First-principles data

Crystal; Case; Method; Remark; log10 of the reaction rate constant k in s⁻¹ at 25 °C, starting from the molecular precursor state beside the bond; Base-10 logarithm of the per-bond reaction rate in s⁻¹ under equilibrium with the gas phase (p = 1 bar, T = 25 °C)
amorphous Al2SiO5 network; reaction Si-O + H2 → Si-H + H-O of one molecule with one Si-O bond, for cleavage of an individual 1.57 Å Si–O bond chosen for a low-lying transition state, target Si bearing 4 O, departing O shared by 1 Si and 1 Al, bridging angle 147°; transition-state theory on r2SCAN+rVV10; "not checked against measurements; a learned potential made the glass; other bonds change too; may be several orders of magnitude too high; the search is unsure in glasses with a metal; the highest of 2 saddles; rough, as the saddle's unstable mode wasn't resolved; the attacked bond doesn't fully break; no tunnelling or back reaction"; -10.6; -19.1